Compound & System & Functional & Bader effective charge of Re, positive for electron loss [e] & Local magnetic moment on the Re atom from Hirshfeld partitioning [μ_B] & Total magnetisation [μ_B] & Nearest-neighbour Re–B distance [Å] \\
\hline
Re/h-BN free-standing monolayer with a pentagon-heptagon grain boundary, tilt angle 21.8°, homoelemental B-B bonds (one Re atom) & landing site when arriving from above & r2SCAN+rVV10 & -0.08 & 2.94 & 3 & 2.04 \\